Calculated properties

Crystal & Space group & System & Theory & Remark & Result & lab value \\
\hline
SiSn & P63mc, no. 186 & -2% biaxial strain in the (0001) plane & MS-PBEl & - & E_strained − E_unstrained 11.21 meV atom⁻¹; mean in-plane stress (negative in compression) -3.160 GPa & - \\
Cs2Pb2I2Cl3Br & Amm2, no. 38 & - & BEEF-vdW & - & formation energy from the elements -1.53 eV atom⁻¹ & - \\
CsRbTe & P4/nmm & - & DD-RSH-CAM & - & calculated minimum direct band gap 3.723 eV & - \\
LaIn & Imma, no. 74 & - & DFT (PBEsol) & - & volume 28.7 A^3/atom & - \\
Sr5CdO6 & C2/m, no. 12 & - & r2SCAN+D3(BJ)-ATM & - & electron band mass 0.38 m0 & - \\
Y2LiSn & P4/mmm, no. 123 & - & hybrid DFT (HSE06) & - & C13 37.33 GPa; C33 83.95 GPa; C44 45.55 GPa; polycrystalline Poisson's ratio ν (Hill average) 0.224; longitudinal sound velocity vl (polycrystalline) 4.503 km s⁻¹; transverse elastic wave velocity in the polycrystal 2.686 km s⁻¹ & - \\
Pb3ZnTe4 & C2/m, no. 12 & - & GFN1-xTB (tight binding) & - & volume 28.8 A^3/atom & - \\
LaN2 & I4/mmm & - & MACE-MPA-0 (machine-learned potential) & doubtful: the cell is unstable against strain in DFT & modulus of rigidity (Hill average) 43.52 GPa; Hill-averaged Young's modulus 114.7 GPa; C11 151.8 GPa; C12 63.45 GPa; C13 65.66 GPa; C33 290.6 GPa & - \\
ZrWCoSi2 & I-4m2, no. 119 & +1.5% biaxial strain in the (110) plane & DFT (PBEsol) & - & density of electronic states g(E) within roughly 0.2 eV on either side of the Fermi level 0.862 states/eV per atom; spin polarisation near the Fermi level -31.02 %; maximum atom-resolved spin moment 0.941 Bohr magnetons; E_strained − E_unstrained 7.201 meV atom⁻¹; mean in-plane stress (negative in compression) 5.090 GPa & - \\
Pt2Ni2CuRu3 & Fmmm, no. 69 & -1% biaxial strain in the (001) plane & DFT (PBEsol) & - & frequency of the lowest Γ-point optical mode (negative values denote imaginary frequencies) 54.18 cm^-1 & - \\
Cs2SnBrCl3I2 & Fmm2 & +2% biaxial strain in the (100) plane & DFT (r2SCAN) & - & lattice constant a 10.27 angstrom; b-axis length 11.52 angstrom; unit-cell parameter c 11.65 angstrom; crystallographic density Dx 3.975 g/cm³; average nearest-neighbor distance 2.886 angstrom; minimum first-shell distance around Cs 3.869 angstrom & - \\
Ni2P & Fm-3m, no. 225 & - & DFT (PBEsol) & - & electron-phonon resistivity at 300 K 9.3 μΩ cm & Ni2P (P-62m): resistivity = 32 μΩ cm (293 K) \\
Au2Cu & I4/mmm, no. 139 & - & DFT (r2SCAN) & - & basal-plane resistivity scaling figure of merit (ρ0λ) 8.002 10⁻¹⁶ Ω m²; ρ0λ along c 8.999 10⁻¹⁶ Ω m² & - \\
2H-NbS2 & P63/mmc, no. 194 & +2.25% shear strain between [1-100] and [0001] & r2SCAN+D3(BJ) & - & frequency of the lowest Γ-point optical mode (negative values denote imaginary frequencies) 32.60 cm^-1 & - \\
LaBN2 & R-3m & -0.75% biaxial strain in the (10-10) plane & MS2 & - & calculated band gap 2.87 eV & - \\
YTeF & Cmcm, no. 63 & - & DFT (r2SCAN) & - & mean clamped-ion dielectric constant 5.791; directionally averaged long-wavelength refractive index 2.406 & - \\
PtPdCoNi3 & R3m, no. 160 & - & DFT (PBEsol) & - & incompressibility 229 GPa & - \\
Na3AgBr3I & Pm-3m, no. 221 & - & SG4 & doubtful: the cell and its end members may not have kept one structure & formation energy referenced to the Pm-3m phases of Na4Br3I and Ag4Br3I 36.90 meV atom⁻¹ & - \\
Zr2Nb2CO3 & Cmmm, no. 65 & - & DFT (PBEsol) & - & density of electronic states g(E) within roughly 0.2 eV on either side of the Fermi level 0.382 states/eV per atom & - \\
Rh2CuGa & Fm-3m, no. 225 & - & DFT-LDA & - & density of electronic states g(E) within roughly 0.2 eV on either side of the Fermi level 0.966 states/eV per atom; Fermi-surface average of vF 3.536 10⁵ m/s & - \\
Fe3CoPd2 & P4/mmm, no. 123 & - & MACE-MPA-0 (machine-learned potential) & - & formation energy from the elements -0.02 eV atom⁻¹ & - \\
SrPbSn2O6 & R3, no. 146 & - & DFT (PBEsol) & - & directionally averaged hole effective mass (harmonic mean) 1.547 m0; modulus of rigidity (Hill average) 39.33 GPa; Hill-averaged Young's modulus 104.8 GPa; ω_max(Γ) of the simulation cell 584.7 cm^-1; polycrystalline Poisson's ratio ν (Hill average) 0.332; longitudinal sound velocity vl (polycrystalline) 4.740 km s⁻¹ & - \\
PdNiSi & P4/nmm, no. 129 & - & PET-OMat-S (machine-learned potential) & - & volume 12.8 A^3/atom & - \\
CaRhSi5 & P4/mmm, no. 123 & on the lattice of CaRhAl5 & DFT (r2SCAN) & - & density of electronic states g(E) within roughly 0.2 eV on either side of the Fermi level 0.293 states/eV per atom & - \\